[PBE0-D3(BJ)//ωB97X-D3(BJ)] the gas-phase ion-pair formation e⁻ + BMe(NMe2) → B(NMe2)⁺ + CH3⁻ + e⁻ (remark: not checked against measurements): thermochemical threshold Eth(0 K) = 11.38 eV
[hybrid DFT (HSE06)] monoclinic ScAl7N8 (space group Cm), chlorine in an interstitial position (Cl(i)), an ordered alloy (remark: a lower state may be missing; the guest may have taken a host atom's site; this method missed its lab check): max. stable charge state q = 3 e
[scalar-relativistic MP2] potassium–arsenic neutral-atom pair in isolation, lowest electronic state found, relative to the separate atoms (remark: not checked against measurements): E_int at R = 1.5 Å = 15.16 eV, E_int at R = 1.6 Å = 10.52 eV, E_int at R = 1.8 Å = 5.302 eV, E_int at R = 2 Å = 2.823 eV, E_int at R = 2.2 Å = 1.308 eV, E_int at R = 2.4 Å = 0.184 eV
[r²SCAN+rVV10] wurtzite GaN co-doped with Zn (16.7% of cation sites) and Hf (16.7% of cation sites), stress-free, one quasi-random Ga32Zn8Hf8N48 cell (remark: not checked against measurements): longitudinal sound velocity v33^D = 6.49 km/s
[optB88-vdW//r²SCAN+rVV10] bare Ru(0001), reaction TiCl4 → TiCl3* + Cl* at a full inhibitor layer of aniline (bound by aniline → C6H6N* + ½ H2; 1.9 per nm²), less one molecule per cell,, 1.57 nm² cell (remark: not checked against measurements; from a constrained structure, not a true saddle; other bonds change too): apparent activation energy relative to the separated reactants = -2.87 eV, change in transition-state energy on inhibition, inhibited minus uninhibited, most favourable site on each surface = -0.20 eV
[r²SCAN+rVV10] wurtzite AlN co-doped with Mg (4.17% of cation sites) and Ta (2.08% of cation sites), stress-free, one quasi-random Al45Mg2TaN48 cell: mean Z* of N normal to the c axis = -2.54 e, mean Z*33 of N (3 ∥ c) = -2.71 e
[LDA on r²SCAN+rVV10 geometries] a free-standing (111) film of 3 cation layers cut from polar orthorhombic (Pca21) ZrO2, polar axis c, with 4 × (O replaced by 2 F) on each face per 46 Å² cell (remark: not checked against measurements; includes the effect of the field from its faces' net charge; it may have no barrier to the lower form; only metastable): excess energy normalised to surface area, averaged over both sides, taking the crystal and free HF and H2O at 0 K as zero = -1.060 J/m², E − E_ref (ref.: bulk monoclinic P21/c with isolated HF and H2O at 0 K) = -464.6 meV per cation, energy of the exchange reaction between the bare film and HF, evolving H2O, per O replaced by 2 F (negative if exothermic) = -1.800 eV
[r²SCAN + Landauer transport] C at the Σ5 (210)[001] symmetric tilt grain boundary in fcc Rh, interstitial, 3.1 solute atoms per nm² (remark: this method missed its lab check on pure metals' clean boundaries; may not be converged): added area-specific resistance vs. the undoped boundary = 0.067 fΩ m², resistance–area product (RA) = 0.376 fΩ m², average probability of electron reflection = 47.0 %, Landauer conductance per unit area = 1.249 ×10¹⁵ S/m²
[CCSD(T)//ωB97X-D3(BJ)] gaseous Pt(CO)2(OH2), name: aquadicarbonylplatinum (remark: not checked against measurements): vertical ionisation energy (VIE) = 8.90 eV, EA_v = 0.30 eV, electron affinity (adiabatic, anion in loosely held pieces) = 1.22 eV, vertical detachment energy of the anion (weakly bound fragments) = 1.27 eV
[transition-state theory on PBEsol with r²SCAN+rVV10's prefactor] a single Mo adatom on monolayer MoTe2 (remark: the same calculation in r2SCAN+rVV10 missed its lab check on barriers; the adatom is metastable, as it's lower once it enters or rearranges the surface; assumes that the spin changes freely along the path; functionals disagree on its spin): surface-diffusion hop rate per path, lowest-barrier direction, 25 °C = 37000 s⁻¹, surface-diffusion hop rate per path, lowest-barrier direction, 100 °C = 1.4e+06 s⁻¹, surface-diffusion hop rate per path, lowest-barrier direction, 250 °C = 9e+07 s⁻¹, surface-diffusion hop rate per path, lowest-barrier direction, 400 °C = 9e+08 s⁻¹
[r²SCAN-D4//PBE0-D3(BJ)] gas-phase reaction Sn(NMe2)4 → SnH(NMe2)3 + MeN=CH2 (remark: not checked against measurements): reaction enthalpy at 298 K = 96.9 kJ mol⁻¹
[ωB97M-V//ωB97X-D3(BJ)] gas-phase dissociation AlMe2(NEt2) → AlMe(NEt2) + CH3 (remark: not checked against measurements): energy required to break the bond at T = 0 K = 3.71 eV
[DFT (r2SCAN)] amorphous In-Ga-Zn oxide (In:Ga:Zn = 3:1:2), Zn atom (neighbours O at 1.97, 2.02, 2.12 and 2.17 Å; H at 1.71 Å; nearest metal Ga at 2.74 Å; 1.71 Å from the defect) at interstitial H (charge -1; as H on metal; nearest metals Zn at 1.7 Å, Ga at 1.8 Å, In at 2.6 Å, Ga at 3.2 Å and Zn at 3.2 Å) (remark: such values missed their lab check; a learned potential made the glass; usually not the lowest form at this charge): ⁶⁷Zn NMR quadrupolar coupling parameter C_Q = -11.0 MHz, EFG asymmetry parameter η = 0.55
[DFT (PBEsol)] Ca-alloyed RP Sr2TiO4 (1 Sr → Ca per 4 f.u.), stress-free, space group Cm (remark: not checked against measurements): frequency of the lowest optical mode at Γ in the 28-atom cell without LO-TO splitting = 68 1/cm, highest long-wavelength optical phonon frequency (28-atom cell, no longitudinal-transverse splitting) = 818 1/cm
[RPBE//rev-vdW-DF2] hexagonal vanadium disilicide(10-12) (space group P6222), outer planes as cut: VSi/V/VSi/Si at depths of 0.0/0.4/0.8/1.2 Å (remark: not checked against measurements): work function = 3.87 eV [measured: VSi2 (P6222): work function = 3.2 eV (298 K)]
[TASK on r²SCAN geometries] Ta-doped InGaZnO4 (R3m, 11.1% of Ga sites substituted, 1.4×10²¹ cm⁻³), crystal with Ga and Zn in separate layers, periodic array of neutral dopants, at the undoped r2SCAN lattice, no spin-orbit coupling (remark: not checked against measurements): electron–dopant scattering potential (rms matrix element × cell volume) for states 0.73 Å⁻¹ apart and 1.51 eV from the band edge = 63 eV Å³